Compound	Symmetry	Case	Functional	Remark	Result
Pd2CuNiIn4Bi2	P3m1, trigonal	superlattice, 1/1 stacking	PBEsol	-	density of states within about 0.4 eV of the Fermi energy 0.426 states/eV per atom
Fe2CoPt	P-6m2, hexagonal	-	PBEsol	-	density of states within about 0.4 eV of the Fermi energy 1.075 states/eV per atom; degree of spin polarisation around EF -55.66 %; highest spin moment of any atom 2.732 Bohr magnetons
Al3Ga3N3P2As	P1, triclinic	superlattice, 2/2 stacking	PBEsol	-	density of states within about 0.4 eV of the Fermi energy 0.044 states/eV per atom
In2N	P6_3mc, hexagonal	-	LAK	-	density of states within about 0.4 eV of the Fermi energy 0.213 states/eV per atom
B2 VRu	Pm-3m, cubic	-	LDA	-	density of states within about 0.4 eV of the Fermi energy 1.578 states/eV per atom
TiPt4	R-3m, rhombohedral	-	HISS	-	density of states within about 0.4 eV of the Fermi energy 0.688 states/eV per atom
HfZrAl3	C2	4 + 4 superlattice	r²SCAN	-	density of states within about 0.4 eV of the Fermi energy 0.492 states/eV per atom
CrRuFeGa	F-43m	-	optB86b-vdW	-	density of states within about 0.4 eV of the Fermi energy 0.870 states/eV per atom; degree of spin polarisation around EF 70.79 %; highest spin moment of any atom 1.262 Bohr magnetons
WC-type MoC	-	-	rSCAN	-	density of states within about 0.4 eV of the Fermi energy 0.217 states/eV per atom
HfTiGe	P4/mbm	1 + 1 superlattice	MS2	doubtful: the average over energy may be far from the value at the Fermi level itself, and can even change the other way	density of states within about 0.4 eV of the Fermi energy 0.524 states/eV per atom
LaIr2AsSi	I4mm, tetragonal	-	r²SCAN+rVV10	-	density of states within about 0.4 eV of the Fermi energy 0.387 states/eV per atom
WV2Re2Al	Imm2, orthorhombic	superlattice, 1/1 stacking	r²SCAN+SOC	-	density of states within about 0.4 eV of the Fermi energy 0.573 states/eV per atom
ordered NbAl0.5Ga0.5	P2/c, monoclinic	superlattice, 2/2 stacking	r²SCAN	-	density of states within about 0.4 eV of the Fermi energy 0.337 states/eV per atom
TaSeS	R3m, rhombohedral	superlattice, 2/2 stacking	SCAN+rVV10	-	density of states within about 0.4 eV of the Fermi energy 0.620 states/eV per atom
MgYAu2Zn2	P-3m1	-	r²SCAN	-	density of states within about 0.4 eV of the Fermi energy 0.432 states/eV per atom
ordered Cd0.5Hg0.5S	P4/mmm, tetragonal	superlattice, 3/3 stacking	r²SCAN	-	density of states within about 0.4 eV of the Fermi energy 0.295 states/eV per atom
NbSeS	R-3m, rhombohedral	superlattice, 4/4 stacking	rev-vdW-DF2	-	density of states within about 0.4 eV of the Fermi energy 0.532 states/eV per atom
YGa2	Fd-3m, cubic	-	PBEsol	-	density of states within about 0.4 eV of the Fermi energy 0.447 states/eV per atom
Hf2Ir3	I4/mmm, tetragonal	-	LDA	-	density of states within about 0.4 eV of the Fermi energy 0.749 states/eV per atom
V4Cr	R-3m	-	PBEsol	-	density of states within about 0.4 eV of the Fermi energy 1.330 states/eV per atom
Mg2RuCu	P4/mmm, tetragonal	-	r²SCAN+SOC	-	density of states within about 0.4 eV of the Fermi energy 0.454 states/eV per atom
BaSrAu2P2	Pmm2, orthorhombic	superlattice, 2/2 stacking	HSE06	-	density of states within about 0.4 eV of the Fermi energy 0.119 states/eV per atom
Y8ON	P-1, triclinic	superlattice, 2/2 stacking	r²SCAN	-	density of states within about 0.4 eV of the Fermi energy 1.260 states/eV per atom
NbFe2Pt	P4/mmm, tetragonal	-	MGGAC	-	density of states within about 0.4 eV of the Fermi energy 0.572 states/eV per atom; degree of spin polarisation around EF -62.20 %; highest spin moment of any atom 2.158 Bohr magnetons